Simulation summary

optB88-vdW on rev-vdW-DF2 geometries run on bare (-111)-oriented monoclinic ZrO2 surface, ordered monolayer of the carboxylic acid C13H23F3O2 (R-COOH → RCOO* + H*, R = 12,12,12-trifluorododecyl, H* on a surface anion), molecular coverage 2.25 nm⁻², 1 per periodic cell (remark: this kind of calculation missed its lab check; such changes were mostly too negative) finished: change in work function on coating (the step in the vacuum level, with no band bending) = -0.88 eV